| formula | space group | case | method | result |
|---|---|---|---|---|
| MoN2 | P-6m2 | pressurized to 5 GPa | mTASK | calculated band gap 1.10 eV |
| GaBAsSb | Pmm2 | pressurized to 6 GPa | r2SCAN meta-GGA | volume 19.2 Å³ per atom |
| TiCo4Ga | F-43m | keeping the LuCo4Ga lattice | DFT-LDA | magnetic moment 0.24 μB per atom |
| TiW5 | P-3m1 | - | DFT-LDA | density of states within about 0.2 eV of the Fermi level 0.452 states/eV per atom |
| RhPdZnAl | P4mm | keeping the RhPdZnGa lattice | GGA-PBEsol | resistivity from phonons at 300 K (in the basal plane) 7.005 μΩ cm; resistivity from phonons at 300 K (along c) 9.703 μΩ cm; electron-phonon coupling constant λ 0.196; electrons' mean free path at 300 K 23.22 nm |
| CaMg2N2 | P-3m1 | - | r2SCAN meta-GGA | volume 13.1 Å³ per atom |
| La2PtAl | Amm2 | - | PET-MAD-S 1.6 (machine-learned potential) | shear modulus (Hill average) 11.52 GPa; Young's modulus (Hill average) 32.46 GPa; Poisson's ratio (Hill average) 0.408; longitudinal speed of sound in a polycrystal 3.113 km/s; transverse speed of sound in a polycrystal 1.224 km/s; elastic Debye temperature 137.7 K |
| Si2SO3 | C2 | - | GGA-PBEsol | volume 16.6 Å³ per atom |